low cristobalite (SiO2)
functional: PBEsol
relative total energy (C2/c phase taken as zero): -19.05 meV per atom